DFT results

When a Hf atom (in Cl3Hf; bonded to 3 Cl, and to 2 O of the surface) of the adsorbed product of the step O-H* + HfCl4 → O-HfCl3* + HCl on OH-terminated amorphous InGaZnO4 (6.9 OH nm⁻²) (surface coverage 0.86 nm⁻²) is calculated with PBEsol ΔSCF on r2SCAN+rVV10 geometries (remark: not checked against measurements; one small patch, and a learned potential made the glass; the surface is metastable, as it has a lower form; the product may have lower forms; less sure for a transition metal in a compound), the Hf 4f7/2 BE shift from Hf with 4 bonded Cl neighbors in HfCl4 vapor is -2.32 eV.

When B-doped wurtzite Ga0.75Sc0.25N with B on 2.08% of cation sites (cell and ions relaxed to zero stress, one Ga35Sc12BN48 SQS cell, single ferroelectric domain) is calculated with LDA (remark: not checked against measurements), the piezoelectric stress coefficient e33 is 1.61 C/m², the piezoelectric stress coefficient e31 is -0.56 C/m², the piezoelectric stress coefficient e15 is -0.28 C/m² and the e31,eff of a substrate-clamped thin film is -1.32 C/m².

We ran ωB97M-V//ωB97X-D3(BJ) on gaseous Hf(EtCp)(NMe2) (name: (dimethylamido)(ethylcyclopentadienyl)hafnium) (remark: spin-contaminated) and found that its Hf 6s component of the MO emptied upon vertical ionization is 49 %, its Hf 5d component of the MO emptied upon vertical ionization is 44 % and its root-mean-square radius of the orbital emptied on vertical ionisation is 1.9 Å.

When the Cl_O defect in a-In-Ga-Zn-O with a cation ratio of In:Ga:Zn = 2:1:1 (charge +1, as a chloride ion, with Cl bonded to In at 2.43 Å, In at 2.51 Å, In at 2.98 Å) is calculated with r²SCAN (remark: a learned potential made the glass), the maximum harmonic wavenumber ν̃_max of the defect atoms, host held fixed is 358 cm-1 and the Bader charge of that Cl is -0.66 e.

We ran CCSD(T)//ωB97X-D3(BJ) on the gas-phase ion-pair formation e⁻ + As(NH2)2 → As(NH2)⁺ + NH2⁻ + e⁻ (remark: not checked against measurements) and found that its thermochemical onset at 0 K is 9.57 eV.

We ran GGA-PBEsol on C on O's site in a stack of monoclinic HfO2(010) between W(110) electrodes with 5.6 more O per nm² (1.5 Å from the electrode's outer plane at interface 1, at a site bonded to 2 Hf + 2 W, 9.4×10¹³ per cm²) (remark: one site in one model; only its sign was checked against measurements) and found that its electron barrier shift (positive for an increase in effective work function) is 0.10 eV.

When an O atom (bonded to 1 In and 3 Zn; 3.35 Å from the defect) at interstitial H (charge +1; as a hydroxyl; nearest metals Zn at 2.4 Å, Zn at 2.4 Å, In at 2.5 Å, Zn at 2.8 Å and In at 2.9 Å) in amorphous In-Ga-Zn oxide (In:Ga:Zn = 5:1:6) is calculated with HSE06 on r2SCAN geometries (remark: such values missed their lab check; a learned potential made the glass), the oxygen-17 quadrupolar coupling C_Q is 3.61 MHz.

We ran rev-vdW-DF2 on ethylenediamine adsorbed on bare Cu(111) (coverage 1.14 per nm², intact) and found that its minimum N-Cu distance between adsorbate N and surface Cu is 2.14 Å.

When the first intermediate in the aqueous cleavage of the Hf-O bond of HfF3-OSi(OH)3 (a cluster model of a silicate of Hf) by H3PO4 (3 further explicit waters, etchant at 1 mol/L, a path on which the metal first binds the new group; at this point: with the bond whole and a new group other than water on the metal) is calculated with ωB97M-V/SMD//B3LYP-D4, the Hf-O WBO (bond to leaving group) is 0.72, the IAO partial charge of the central Hf is 1.89 e and the charge of the departing O atom in the intrinsic atomic orbital basis is -0.97 e.

When a C atom (bonded to 3 H and C; one of 4 alike) of intact adsorbed SiH3(NiPr2) on Mo(110)-(2×1)-O (θ = 1/2, 3-fold hollow sites) (surface coverage 0.89 nm⁻²) is calculated with r2SCAN ΔSCF on r2SCAN+rVV10 geometries (remark: not checked against measurements; at best metastable, as a reacted form is lower), the C 1s BE shift due to initial-state effects (reference: C attached to 3 H and one other C in an isolated SiH3(NiPr2) molecule, after addition of the work function of the surface without adsorbate) is 0.78 eV.

We ran r²SCAN on Ce-substituted Pca2₁ Hf0.5Zr0.5O2, 6.25% of cation sites (epitaxially strained to the (001) plane of the polar phase at +1% biaxial strain, in its own lowest-energy orientation, single Hf15Zr15Ce2O64 SQS) (remark: not checked against measurements) and found that its energy above the polar Pca2_1 film is -4.6 meV per formula unit.

We ran LAK on r2SCAN geometries on an In atom (neighbours O at 2.10, 2.12, 2.20, 2.21, 2.24 and 2.35 Å; nearest metal In at 3.14 Å; 2.74 Å from the defect) at interstitial H (charge +1; as a hydroxyl; nearest metals In at 2.5 Å, Ga at 2.7 Å, In at 2.7 Å, In at 2.9 Å and Ga at 2.9 Å) in amorphous 2:1:2 indium-gallium-zinc oxide (remark: such values missed their lab check, which had only other elements; a learned potential made the glass) and found that its ¹¹⁵In quadrupolar coupling constant C_Q is 173 MHz and its quadrupolar asymmetry is 0.32.

When polar o-phase HfO2 with Si replacing 12.5% of the cations plane by plane, in adjacent cation planes normal to its a axis (fully relaxed Hf28Si4O64 supercell, single-domain, x_1 along the long axis and x_3 along P, with P referenced to fluorite) is calculated with r²SCAN (remark: not checked against measurements), the elastic stiffness coefficient c44 (Voigt notation) is 93 GPa, the elastic stiffness coefficient c55 (Voigt notation) is 70 GPa and the elastic stiffness coefficient c66 (Voigt notation) is 116 GPa.

We ran transition-state theory on RPBE//r2SCAN+rVV10 on the etch step SF6(g) → 3 F (each on 1 Re) + SF3 (near the surface, with no covalent bond to it), where the SF3 is held as a cation (SF6 breaking its S-F bond) on Re (0001) surface, no adsorbates (1.05 nm^2 surface supercell) (remark: not checked against measurements) and found that its log10 of the rate in s⁻¹ at which a free site reacts over the barrier with the gas at 1 Torr, 250 °C is -2.2 and its log10 of the rate in s⁻¹ at which a free site reacts over the barrier with the gas at 1 Torr, 600 °C is 0.3.

We ran LDA on r2SCAN+rVV10 geometries on a Pca2_1 HfO2 (011) slab in vacuum (8 cation layers) (polar c axis, coverage of 1 HF per 37 Å² on each face) (remark: not checked against measurements; includes the effect of the field from its faces' net charge; it may have no barrier to the lower form; only metastable) and found that its slab energy in excess of the bulk crystal and free HF at 0 K, divided by the total area of both surfaces is 0.809 J m⁻² and its energy measured from the monoclinic (P21/c) bulk and a reservoir of free HF at 0 K is 283.0 meV per cation.

When the reaction SiH3Cl(g) → SiH3* + Cl* (dissociative adsorption; SiH3 goes to the C atom and Cl to the Si atom) at an atom of a step's edge and a top atom bonded to it (bare Si and bare C) on otherwise H-covered 4H-SiC(000-1) with bilayer steps (2.62 nm² cell) is calculated with ωB97M-V//r2SCAN+rVV10 (remark: not checked against measurements), the reactant adsorption energy (negative if bound) is -0.43 eV and the energy of reaction, from isolated reactants to product is -3.52 eV.